amorphous Ti55N19Zr14Y12 by r²SCAN (remark: a learned potential made the glass; some cells are partly ordered) -> phonon heat capacity C_v(500 K) in the harmonic approximation 0.451 J/g·K, phonon heat capacity C_v(600 K) in the harmonic approximation 0.458 J/g·K
amorphous Si52Al28B20 oxide by r2SCAN+rVV10 (remark: a learned potential made the glass) -> phonon heat capacity C_v(100 K) in the harmonic approximation 0.270 J/g·K, phonon heat capacity C_v(150 K) in the harmonic approximation 0.428 J/g·K, phonon heat capacity C_v(200 K) in the harmonic approximation 0.563 J/g·K, phonon heat capacity C_v(250 K) in the harmonic approximation 0.677 J/g·K, phonon heat capacity C_v(300 K) in the harmonic approximation 0.773 J/g·K, phonon heat capacity C_v(400 K) in the harmonic approximation 0.919 J/g·K
amorphous Hf54Sc46 oxide by r2SCAN+rVV10 (remark: a learned potential made the glass) -> phonon heat capacity C_v(500 K) in the harmonic approximation 0.424 J/g·K, phonon heat capacity C_v(600 K) in the harmonic approximation 0.438 J/g·K
glassy LiNbO3 by r2SCAN+rVV10 (remark: a learned potential made the glass) -> phonon heat capacity C_v(500 K) in the harmonic approximation 0.744 J/g·K, phonon heat capacity C_v(600 K) in the harmonic approximation 0.771 J/g·K
glassy In–Ge–Zr–O (22.6 at.% In, 9.3 at.% Ge, 5.2 at.% Zr and 62.9 at.% O) by r2SCAN+rVV10 (remark: a learned potential made the glass) -> phonon heat capacity C_v(100 K) in the harmonic approximation 0.177 J/g·K, phonon heat capacity C_v(150 K) in the harmonic approximation 0.259 J/g·K, phonon heat capacity C_v(200 K) in the harmonic approximation 0.321 J/g·K, phonon heat capacity C_v(250 K) in the harmonic approximation 0.367 J/g·K, phonon heat capacity C_v(300 K) in the harmonic approximation 0.401 J/g·K, phonon heat capacity C_v(400 K) in the harmonic approximation 0.445 J/g·K
glassy Hf–Ti–O (17.7 at.% Hf, 15.7 at.% Ti and 66.7 at.% O) by r2SCAN+rVV10 (remark: a learned potential made the glass) -> phonon heat capacity C_v(100 K) in the harmonic approximation 0.143 J/g·K, phonon heat capacity C_v(150 K) in the harmonic approximation 0.223 J/g·K, phonon heat capacity C_v(200 K) in the harmonic approximation 0.287 J/g·K, phonon heat capacity C_v(250 K) in the harmonic approximation 0.336 J/g·K, phonon heat capacity C_v(300 K) in the harmonic approximation 0.371 J/g·K, phonon heat capacity C_v(400 K) in the harmonic approximation 0.418 J/g·K
glassy AsSeS (atomic ratio As:Se:S = 7:60:33) by r2SCAN+rVV10 (remark: a learned potential made the glass) -> phonon heat capacity C_v(500 K) in the harmonic approximation 0.384 J/g·K, phonon heat capacity C_v(600 K) in the harmonic approximation 0.387 J/g·K
glassy BCN (atomic ratio B:C:N = 48:13:39, density 3.109 g/cm³) by r2SCAN+rVV10 (remark: a learned potential made the glass; the glass is under strong stress) -> phonon heat capacity C_v(100 K) in the harmonic approximation 0.0875 J/g·K, phonon heat capacity C_v(150 K) in the harmonic approximation 0.230 J/g·K, phonon heat capacity C_v(200 K) in the harmonic approximation 0.410 J/g·K, phonon heat capacity C_v(250 K) in the harmonic approximation 0.601 J/g·K, phonon heat capacity C_v(300 K) in the harmonic approximation 0.783 J/g·K, phonon heat capacity C_v(400 K) in the harmonic approximation 1.09 J/g·K
amorphous In48Ga28Zn24 oxide by r2SCAN+rVV10 (remark: a learned potential made the glass) -> phonon heat capacity C_v(500 K) in the harmonic approximation 0.479 J/g·K, phonon heat capacity C_v(600 K) in the harmonic approximation 0.492 J/g·K
glassy GeAsSe (atomic ratio Ge:As:Se = 26:38:36) by r2SCAN+rVV10 (remark: a learned potential made the glass) -> phonon heat capacity C_v(500 K) in the harmonic approximation 0.322 J/g·K, phonon heat capacity C_v(600 K) in the harmonic approximation 0.324 J/g·K
glassy Si9O (density 2.385 g/cm³) by r2SCAN+rVV10 (remark: a learned potential made the glass) -> phonon heat capacity C_v(100 K) in the harmonic approximation 0.297 J/g·K, phonon heat capacity C_v(150 K) in the harmonic approximation 0.460 J/g·K, phonon heat capacity C_v(200 K) in the harmonic approximation 0.582 J/g·K, phonon heat capacity C_v(250 K) in the harmonic approximation 0.667 J/g·K, phonon heat capacity C_v(300 K) in the harmonic approximation 0.727 J/g·K, phonon heat capacity C_v(400 K) in the harmonic approximation 0.800 J/g·K
glassy Si–B–O–N (24.5 at.% Si, 16.3 at.% B, 30.8 at.% O and 28.4 at.% N) by r2SCAN+rVV10 (remark: a learned potential made the glass) -> phonon heat capacity C_v(500 K) in the harmonic approximation 1.05 J/g·K, phonon heat capacity C_v(600 K) in the harmonic approximation 1.14 J/g·K
glassy Ga–In–Sn–O (19.1 at.% Ga, 10.3 at.% In, 8.8 at.% Sn and 61.8 at.% O) by r2SCAN+rVV10 (remark: a learned potential made the glass) -> phonon heat capacity C_v(100 K) in the harmonic approximation 0.175 J/g·K, phonon heat capacity C_v(150 K) in the harmonic approximation 0.261 J/g·K, phonon heat capacity C_v(200 K) in the harmonic approximation 0.328 J/g·K, phonon heat capacity C_v(250 K) in the harmonic approximation 0.378 J/g·K, phonon heat capacity C_v(300 K) in the harmonic approximation 0.415 J/g·K, phonon heat capacity C_v(400 K) in the harmonic approximation 0.463 J/g·K
glassy GaSbSe (atomic ratio Ga:Sb:Se = 5:57:38) by r2SCAN+rVV10 (remark: a learned potential made the glass) -> phonon heat capacity C_v(100 K) in the harmonic approximation 0.189 J/g·K, phonon heat capacity C_v(150 K) in the harmonic approximation 0.215 J/g·K, phonon heat capacity C_v(200 K) in the harmonic approximation 0.226 J/g·K, phonon heat capacity C_v(250 K) in the harmonic approximation 0.232 J/g·K, phonon heat capacity C_v(300 K) in the harmonic approximation 0.235 J/g·K, phonon heat capacity C_v(400 K) in the harmonic approximation 0.238 J/g·K
glassy Zn–Ge–Al–O (29.1 at.% Zn, 12.1 at.% Ge, 2.2 at.% Al and 56.6 at.% O) by r2SCAN+rVV10 (remark: a learned potential made the glass) -> phonon heat capacity C_v(100 K) in the harmonic approximation 0.231 J/g·K, phonon heat capacity C_v(150 K) in the harmonic approximation 0.330 J/g·K, phonon heat capacity C_v(200 K) in the harmonic approximation 0.405 J/g·K, phonon heat capacity C_v(250 K) in the harmonic approximation 0.462 J/g·K, phonon heat capacity C_v(300 K) in the harmonic approximation 0.505 J/g·K, phonon heat capacity C_v(400 K) in the harmonic approximation 0.561 J/g·K
glassy AsSe (atomic ratio As:Se = 22:78) by r2SCAN+rVV10 (remark: a learned potential made the glass) -> phonon heat capacity C_v(100 K) in the harmonic approximation 0.228 J/g·K, phonon heat capacity C_v(150 K) in the harmonic approximation 0.268 J/g·K, phonon heat capacity C_v(200 K) in the harmonic approximation 0.288 J/g·K, phonon heat capacity C_v(250 K) in the harmonic approximation 0.298 J/g·K, phonon heat capacity C_v(300 K) in the harmonic approximation 0.304 J/g·K, phonon heat capacity C_v(400 K) in the harmonic approximation 0.311 J/g·K
melt-quenched amorphous FeTaB (atomic ratio Fe:Ta:B = 57:20:23) by r²SCAN (remark: a learned potential made the glass) -> phonon heat capacity C_v(500 K) in the harmonic approximation 0.329 J/g·K, phonon heat capacity C_v(600 K) in the harmonic approximation 0.335 J/g·K
glassy Ti–Si–La–O (17.9 at.% Ti, 10.3 at.% Si, 6.2 at.% La and 65.6 at.% O) by r2SCAN+rVV10 (remark: a learned potential made the glass) -> phonon heat capacity C_v(500 K) in the harmonic approximation 0.700 J/g·K, phonon heat capacity C_v(600 K) in the harmonic approximation 0.731 J/g·K
glassy Hf–Ti–O (28 at.% Hf, 5.3 at.% Ti and 66.7 at.% O) by r2SCAN+rVV10 (remark: a learned potential made the glass) -> phonon heat capacity C_v(100 K) in the harmonic approximation 0.122 J/g·K, phonon heat capacity C_v(150 K) in the harmonic approximation 0.184 J/g·K, phonon heat capacity C_v(200 K) in the harmonic approximation 0.233 J/g·K, phonon heat capacity C_v(250 K) in the harmonic approximation 0.270 J/g·K, phonon heat capacity C_v(300 K) in the harmonic approximation 0.297 J/g·K, phonon heat capacity C_v(400 K) in the harmonic approximation 0.331 J/g·K
glassy Si–Y–Al–Mg–O–N (27.4 at.% Si, 4.1 at.% Y, 3.7 at.% Al, 2.2 at.% Mg, 50 at.% O and 12.5 at.% N) by r2SCAN+rVV10 (remark: a learned potential made the glass) -> phonon heat capacity C_v(100 K) in the harmonic approximation 0.226 J/g·K, phonon heat capacity C_v(150 K) in the harmonic approximation 0.369 J/g·K, phonon heat capacity C_v(200 K) in the harmonic approximation 0.491 J/g·K, phonon heat capacity C_v(250 K) in the harmonic approximation 0.591 J/g·K, phonon heat capacity C_v(300 K) in the harmonic approximation 0.675 J/g·K, phonon heat capacity C_v(400 K) in the harmonic approximation 0.798 J/g·K
glassy Si–Al–O–N (37 at.% Si, 5.5 at.% Al, 7.5 at.% O and 50 at.% N) by r2SCAN+rVV10 (remark: a learned potential made the glass) -> phonon heat capacity C_v(500 K) in the harmonic approximation 0.960 J/g·K, phonon heat capacity C_v(600 K) in the harmonic approximation 1.03 J/g·K
glassy Si–Mg–O (22.5 at.% Si, 16.3 at.% Mg and 61.2 at.% O) by r2SCAN+rVV10 (remark: a learned potential made the glass) -> phonon heat capacity C_v(500 K) in the harmonic approximation 1.01 J/g·K, phonon heat capacity C_v(600 K) in the harmonic approximation 1.07 J/g·K
glassy Hf–La–O–N (26.2 at.% Hf, 12.9 at.% La, 39 at.% O and 21.9 at.% N) by r2SCAN+rVV10 (remark: a learned potential made the glass) -> phonon heat capacity C_v(100 K) in the harmonic approximation 0.125 J/g·K, phonon heat capacity C_v(150 K) in the harmonic approximation 0.177 J/g·K, phonon heat capacity C_v(200 K) in the harmonic approximation 0.216 J/g·K, phonon heat capacity C_v(250 K) in the harmonic approximation 0.245 J/g·K, phonon heat capacity C_v(300 K) in the harmonic approximation 0.265 J/g·K, phonon heat capacity C_v(400 K) in the harmonic approximation 0.291 J/g·K
glassy La–Hf–Ba–O–N (20.3 at.% La, 10.8 at.% Hf, 10.4 at.% Ba, 50.9 at.% O and 7.6 at.% N) by r2SCAN+rVV10 (remark: a learned potential made the glass) -> phonon heat capacity C_v(100 K) in the harmonic approximation 0.158 J/g·K, phonon heat capacity C_v(150 K) in the harmonic approximation 0.215 J/g·K, phonon heat capacity C_v(200 K) in the harmonic approximation 0.253 J/g·K, phonon heat capacity C_v(250 K) in the harmonic approximation 0.279 J/g·K, phonon heat capacity C_v(300 K) in the harmonic approximation 0.296 J/g·K, phonon heat capacity C_v(400 K) in the harmonic approximation 0.317 J/g·K